DFT results

When a Fe interstitial (Fe_i) in ZB gallium monoarsenide (charge state 0, 2 unpaired spins) is calculated with DFT (PBEsol), the Fe self-force constant (same in all directions) is 2.8 eV/Å².

We ran hybrid DFT (HSE06) on Fe at the Ga position (Fe_Ga) in wurtzite gallium mononitride in P6_3mc (net charge: +1, number of unpaired electrons: 4) (remark: its small supercell probably lowers the symmetry; from a small supercell, whose images affect the defect strongly) and found that its on-site spring constant k_min of iron in the most compliant direction is 17.1 eV/Å², its middle eigenvalue of the on-site force-constant matrix of Fe is 18.9 eV/Å² and its Fe self-force constant along the stiffest principal axis is 20.4 eV/Å².